CH3F adsorbed on Co/Si-terminated CoSi2(110)
functional: rev-vdW-DF2
carbon–hydrogen bond length in the adsorbate: 1.10 Å
carbon–fluorine bond length in the adsorbate: 1.42 Å